Compound & Case & Functional & Remark & Result \\
\hline
Ge(111), with one H on each top Ge atom & etch step (*Ge)GeH2Cl + H(g) → *Ge• + GeH3Cl(g) (H• breaking the last Ge-Ge back bond), 1.25 nm² cell & r2SCAN+rVV10 & not checked against measurements & adsorption energy of the unreacted molecule (negative = exothermic) -0.05 eV; overall reaction energy, separated reactants to separated products -0.95 eV; ΔE_rxn (separated reactants → adsorbed products, before desorption) -1.22 eV; E_des of the gaseous product 0.26 eV \\
α-cristobalite SiO2(101) with 4.9 single silanols per nm² & reaction O-Mn(iPr-amd)* + H2S → O-Mn(SH)* + HiPr-amd (co-reactant's ligand exchange; following O-H* + Mn(iPr-amd)2 → O-Mn(iPr-amd)* + HiPr-amd; the grafted Mn is bonded to one O and one OH of the surface; iPr-amd = N,N'-diisopropylacetamidinato), 1.63 nm² cell & RPBE//r2SCAN+rVV10 & not checked against measurements & precursor-state adsorption energy before reaction (negative = bound) -0.11 eV; reaction energy ΔE, separated reactants → separated products -0.45 eV; best-site reaction energy including product desorption, from separated reactants to separated products (best of the sites found) -0.57 eV; ΔE_rxn from the separated reactants to the adsorbed products, prior to desorption -0.89 eV; product desorption energy 0.44 eV \\